{"formula": "BiSbS3", "case": "nanosheet", "xc": "PBE", "remark": "doubtful", "electron affinity [eV]": 5.23}
{"formula": "Ti3MoN2", "sg": "Imm2, #44", "case": "+1.5% uniaxial strain along [010]", "xc": "WC", "average DOS within approximately ±0.2 eV of the Fermi level [states/eV per atom]": 0.730}
{"formula": "CuCoNi", "sg": "I4mm, #107", "xc": "PBEsol", "theoretical density [g/cm^3]": 9.366, "mean NN distance [Å]": 2.427, "a [Å]": 2.464, "c-axis lattice parameter [Å]": 10.58, "mean Cu-site bond distance (CN = 14) [Å]": 2.638}
{"formula": "CsCu2Cl3", "sg": "Cmcm, #63", "xc": "PBEsol", "remark": "without LO-TO splitting", "highest optical phonon frequency at Γ [cm⁻¹]": 292}